At the LDA level, ordered Y$_{3}$Al$_{0.5}$Ga$_{0.5}$Se$_{2}$ (C2/m) shows an atomic volume of 23.1 Å3/atom.
According to PBEsol, Ni$_{3}$Cu (R$\bar{3}$m) (remark: doubtful: it relaxed to a cell whose proportions differ from the given one's by over 8%) has an electronic density of states near the Fermi level (within about 0.4 eV) of 1.290 states/eV per atom, a near-E$_{F}$ spin polarization of -55.31 % and a maximum spin magnetic moment on a single atom of 0.649 μ_B.
At the PBEsol level, NbMoCu$_{2}$Al$_{4}$ (P$\bar{4}$m2) shows an intrinsic resistivity at 300 K of 47.9 uOhm cm.
According to PBEsol, HfGeS$_{4}$ (I4$_{1}$/a) has a K$_{0}$ of 102 GPa.
According to r2SCAN+D3(BJ)-ATM, SrRuO$_{3}$ (Imma) has an electronic density of states near the Fermi level (within about 0.2 eV) of 0.238 states/eV per atom, a near-E$_{F}$ spin polarization of -99.12 % and a maximum spin magnetic moment on a single atom of 1.250 μ_B. Measurements on SrRuO3 (perovskite, Pnma) find an ordered moment of 1.4 μB (for Ru, neutron diffraction).
According to PET-OMAD-S (machine-learned potential), Hf$_{2}$NbC$_{2}$ (R$\bar{3}$m) has a heat of formation of -0.75 eV atom⁻¹.
According to r2SCAN, Cd$_{2}$HgS$_{2}$Te (Imm2) has an atomic volume of 28.5 Å3/atom.
At the DD-RSH-CAM level, MgZnTe2 (P-4m2) (+1% biaxial strain in the (100) plane) shows a calculated minimum vertical band gap of 2.648 eV.
According to r2SCAN0, CaFI (P4/nmm) has a calculated minimum vertical band gap of 6.560 eV.
According to r2SCAN, Ce$_{2}$FeCo$_{3}$P$_{4}$ (C222) (remark: doubtful) has a heat of formation of -0.99 eV atom⁻¹.
At the r2SCAN level, In4AlSb3P2 (Cm) shows a density ρ of 5.073 g/cm3, a ⟨d$_{NN}$⟩ of 2.582 Å, a lattice parameter along the a axis of 22.71 Å, a lattice parameter b of 4.402 Å, a unit-cell edge length c of 6.206 Å and an angle β between the conventional lattice vectors a and c of 105.5 degrees.
According to SevenNet-l3i5+D3(BJ) (machine-learned potential), Hf$_{2}$PtSe$_{3}$STe$_{2}$ (Cm) (+3% biaxial (001) strain at constant perpendicular cell length) has a strain energy of 14.01 meV atom⁻¹ and an average in-plane stress (tensile positive) of 2.903 GPa.
According to PBEsol, La2CuSi (Fm-3m) has a θ$_{D}$ from elastic constants of 208.9 K.
According to B1WC, MgSn$_{2}$S$_{3}$ (Immm) (using the MgPb$_{2}$S$_{3}$ cell parameters) has a calculated energy band gap of 0.67 eV.
According to LDA, CaSn$_{2}$ (P$\bar{3}$m1) (under uniaxial strain of +4.5% in the [11$\bar{2}$0] direction) has a strain energy of 4.825 meV atom⁻¹ and a uniaxial tensile stress (negative in compression) of 1.113 GPa.
At the SevenNet-0 (machine-learned potential) level, SnTaNbS4O2 (Cm) shows a K$_{0}$ of 54 GPa.
According to PBEsol, Mg$_{2}$Zn$_{3}$CdO$_{6}$ (P1) (remark: doubtful) has an ε$_{s}$ of 8.8.
According to r2SCAN, ordered PbSnTe$_{1.5}$Se$_{0.5}$ (Cm) has a density ρ of 7.154 g/cm3, a ⟨d$_{NN}$⟩ of 3.089 Å, a lattice parameter along the a axis of 15.01 Å, a lattice parameter b of 4.494 Å, a unit-cell edge length c of 7.789 Å and an angle β between the conventional lattice vectors a and c of 100.2 degrees.
According to r2SCAN, Rb$_{2}$ZnGeTe$_{4}$ (I$\bar{4}$2m) has a hole effective mass (harmonic mean over directions) of 0.693 mₑ.
According to HSE06, WAl$_{2}$ (Cmcm) has a calculated energy band gap of 0.00 eV.
According to rSCAN, SnGeSi (P-3m1) (+4.5% biaxial strain in the (0001) plane, other dimensions held) has an electronic density of states near the Fermi level (within about 0.2 eV) of 0.049 states/eV per atom.
At the r2SCAN level, ordered Mg$_{0.25}$Cd$_{0.5}$Hg$_{0.25}$S (I$\bar{4}$2m) (+1% biaxial (001) strain at constant perpendicular cell length) (remark: without LO-TO splitting) shows a highest-frequency Γ mode without LO–TO splitting of 331 cm^-1.
At the PET-OMAD-S (machine-learned potential) level, BaCaSiBi (Pmmm) shows an atomic volume of 29.7 Å3/atom.
At the HSE06 level, HfPdZn2 (F-43m) shows a K$_{0}$ of 132 GPa.
At the HSE12 level, yuanjiangite (AuSn) (remark: without LO-TO splitting) shows a highest-frequency Γ mode without LO–TO splitting of 156 cm^-1.
At the r2SCAN level, AgNiZn$_{2}$ (P4/mmm) (using the RhNiZn$_{2}$ cell parameters) shows a magnetic moment of 0.00 μB per atom.
According to HSE06, Ag$_{2}$CdSiSeTe$_{3}$ (Cm) has a calculated energy band gap of 1.10 eV.
At the HSE06 level, Ba$_{2}$HfSe$_{4}$ (I4/mmm) ((001) in-plane biaxial strain of +1%) (remark: without LO-TO splitting) shows a highest-frequency Γ mode without LO–TO splitting of 218 cm^-1.
At the r2SCAN level, orthorhombic LaLuO$_{3}$ ((001) in-plane biaxial strain of -1%) shows an atomic volume of 14.5 Å3/atom.
At the PBEsol+D3 level, HgZn$_{2}$SSe$_{2}$ (P3m1) shows a lowest optical-branch frequency at the BZ center (negative for an imaginary mode) of 10.91 cm^-1.
According to HSE06, Hg$_{2}$ZnSSe$_{2}$ (Imm2) has a calculated minimum vertical band gap of 0.637 eV.
At the PET-OMAD-S (machine-learned potential) level, TlInCl3 (R3) shows an atomic volume of 31.0 Å3/atom.